* tetragonal CeFeCoP2 (I-4m2): r²SCAN volumetric mass density 7.18 g/cm^3, energy above the lowest-energy combination of other phases 29 meV/atom, cohesive energy 4.96 eV/atom, density of states at the Fermi level 0.50 per eV per atom
* Ba2SrUO6 (P21/c): r²SCAN volumetric mass density 6.63 g/cm^3, energy above the lowest-energy combination of other phases -31 meV/atom, cohesive energy 6.18 eV/atom
* orthorhombic HfO2 (Pca2_1): r²SCAN volumetric mass density 10.51 g/cm^3, cohesive energy 7.83 eV/atom [measured: HfO2 (phase not stated): density = 10.108 g/cm³ (X-ray diffraction), cohesive energy = 7.98 eV per atom (atomization enthalpy at 298 K, from measured heats, thermochemical cycle)]
* hexagonal UZr2 (P-6m2): r²SCAN volumetric mass density 10.10 g/cm^3, energy above the lowest-energy combination of other phases 155 meV/atom, cohesive energy 5.46 eV/atom, density of states at the Fermi level 1.24 per eV per atom [measured: UZr2 (P6/mmm): density = 10.3 g/cm³]
* tetragonal ScTaOs2 (P4/mmm): r²SCAN volumetric mass density 15.52 g/cm^3, cohesive energy 7.65 eV/atom, density of states at the Fermi level 0.146 per eV per atom
* tetragonal Sr3BiMnF5 (P4/nmm): r²SCAN volumetric mass density 5.47 g/cm^3, energy above the lowest-energy combination of other phases 14 meV/atom, cohesive energy 4.83 eV/atom
* GdScWO6 (P321): r2SCAN+U volumetric mass density 6.97 g/cm^3, energy above the lowest-energy combination of other phases -5 meV/atom
* monoclinic FeF2 (P2/m): r2SCAN+U+rVV10 volumetric mass density 4.30 g/cm^3 [measured: FeF2 (rutile, P42/mnm): density = 4.28 g/cm³]
* rhombohedral Fe2HfN3 (R3m): r²SCAN volumetric mass density 8.10 g/cm^3, cohesive energy 5.76 eV/atom, density of states at the Fermi level 0.319 per eV per atom
* rhombohedral Ti2CuBe3 (R-3m): DFT-LDA volumetric mass density 4.71 g/cm^3, density of states at the Fermi level 0.72 per eV per atom
* tetragonal Sr3La2Mn2O9 (I4mm): r2SCAN+U volumetric mass density 5.76 g/cm^3, energy above the lowest-energy combination of other phases 37 meV/atom, density of states at the Fermi level 0.06 per eV per atom
* tetragonal ZrSiSb (I4/mmm): r²SCAN volumetric mass density 6.54 g/cm^3, energy above the lowest-energy combination of other phases 70 meV/atom, cohesive energy 4.89 eV/atom, density of states at the Fermi level 0.38 per eV per atom
* CsHP2O6 (P1): r²SCAN volumetric mass density 2.88 g/cm^3, cohesive energy 4.85 eV/atom
* CrMnAs2 (P21/m): GGA-PBE volumetric mass density 7.11 g/cm^3, energy above the lowest-energy combination of other phases 15 meV/atom, cohesive energy 3.70 eV/atom, density of states at the Fermi level 0.79 per eV per atom
* hexagonal BeMoN2 (P6_3/mmc): r²SCAN volumetric mass density 6.68 g/cm^3, cohesive energy 5.49 eV/atom
* V2CO (R-3m): r²SCAN volumetric mass density 5.82 g/cm^3, energy above the lowest-energy combination of other phases 151 meV/atom, cohesive energy 6.28 eV/atom, density of states at the Fermi level 0.50 per eV per atom
* orthorhombic NdTe3 (Cmcm): r2SCAN+rVV10 volumetric mass density 6.95 g/cm^3, energy above the lowest-energy combination of other phases -19 meV/atom, density of states at the Fermi level 0.20 per eV per atom
* Mn5Ga2Sn (Imm2): r2SCAN+rVV10 volumetric mass density 7.40 g/cm^3, cohesive energy 3.48 eV/atom, density of states at the Fermi level 0.45 per eV per atom
* monoclinic AgPbAsSe3 (Cm): r2SCAN+rVV10 volumetric mass density 7.16 g/cm^3, energy above the lowest-energy combination of other phases 53 meV/atom, cohesive energy 3.17 eV/atom
* Zn4TlAs3 (Amm2): r2SCAN+rVV10 volumetric mass density 6.58 g/cm^3, energy above the lowest-energy combination of other phases 27 meV/atom, cohesive energy 2.43 eV/atom
* cubic Cs2AgMnCl6 (Fm-3m): r2SCAN+rVV10 volumetric mass density 4.08 g/cm^3, cohesive energy 3.36 eV/atom, density of states at the Fermi level 0.129 per eV per atom
* Mn2ScO4F (R-3m): r2SCAN+U volumetric mass density 4.26 g/cm^3, energy above the lowest-energy combination of other phases 130 meV/atom
* rhombohedral NaZn4Sb3 (R-3m): r²SCAN volumetric mass density 5.48 g/cm^3, energy above the lowest-energy combination of other phases 24 meV/atom, cohesive energy 2.00 eV/atom, density of states at the Fermi level 0.12 per eV per atom
* tetragonal Au4Al (I4/m): GGA-PBE volumetric mass density 15.55 g/cm^3, energy above the lowest-energy combination of other phases 16 meV/atom, cohesive energy 3.33 eV/atom, density of states at the Fermi level 0.27 per eV per atom [measured: Au4Al (cubic): density = 16.38 g/cm³ (X-ray density from lattice constant)]